r2SCAN+rVV10 run on Au(001)–α-cristobalite-structured SiO2(111) interface (remark: this method failed a lab check: a work of adhesion's change between two substrates) finished: work of separation = 0.27 J/m², work of adhesion (at most twice the metal's surface energy) = 0.27 J/m², contact angle = 143 degrees [lab value: Au on SiO2: work of adhesion 0.227 J/m² (1353 K, liquid metal, in high vacuum, sessile drop)]
r²SCAN run on AuC2GeSc4 (P-6m2), recoil-free γ-ray resonance absorption by gold-197 finished: quadrupole splitting (Au) = 0.53 mm/s, field gradient Vzz (Au) = 4.95 ×10²¹ V/m², field gradient's asymmetry (Au) = 0.00
r2SCAN+rVV10 run on AsBa6N (C2/m) finished: spin polarisation at Fermi level = -76 %
r2SCAN+rVV10 with HSE06 band edges run on α-V2O5 (Pmmn), Si on V's site finished: transition level above valence band (+2/+1) = 1.25 eV, transition level below conduction band (+2/+1) = 2.01 eV
r2SCAN+rVV10 run on C14H20ClIrN2S (P-1), recoil-free γ-ray resonance absorption by iridium-193 finished: quadrupole splitting (Ir) = 5.77 mm/s, field gradient Vzz (Ir) = 35.0 ×10²¹ V/m², field gradient's asymmetry (Ir) = 0.65
HSE run on α-quartz SiO2 (P3221), Al on Si's site next to Al on Si's site finished: binding energy (positive if they attract) (Al_Si(0) + Al_Si(0) → Al_Si–Al_Si(0)) = 0.50 eV
HSE06 with a spin-orbit shift run on SnSb2Te4/Bi2Te2S van der Waals heterostructure (remark: unreliable, as it has next to no gap) finished: calculated lower sheet's gap = 0.576 eV, calculated upper sheet's gap = 0.585 eV
r²SCAN run on CrFeGeMn (I-4m2) finished: site moments (Cr) = -3.12 μB, site moments (Mn) = 3.46 μB, site moments (Fe) = 2.72 μB